Calculated properties

[r2SCAN+rVV10] MgAl2TeSe3 (P1): average volume per atom = 27 A^3/atom
[r2SCAN meta-GGA] Fe2Rh (Cmmm): modulus of rigidity (G) = 107 GPa, elastic modulus = 274 GPa, Poisson ratio (ν) = 0.28, mass per unit volume = 9.24 g/cc, bulk modulus of elasticity = 210 GPa, universal anisotropy factor AU = 0.19